Simulation summary

Q: What does DFT (PBEsol) give for Sc5RbTe4Se4 (space group Cm) (+3.6% biaxial strain in the (001) plane)?
A: The strain energy Es is 14.65 meV atom⁻¹ and the mean biaxial stress (tension positive) is 2.302 GPa.